First-principles data

Task: estimate the r²SCAN+U result for a substitutionally disordered alloy of Ni0.625Mg0.375MoO4 (space group P2/c).
Answer: cell volume per atom 10.7 Å^3/atom

Task: estimate the r2SCAN result for a dilute N-on-B substitution in orthorhombic B2NiTa (space group Pnma).
Answer: dissolution energy at saturation 3.97 eV and solute-induced volume change -0.1 Å³ per solute atom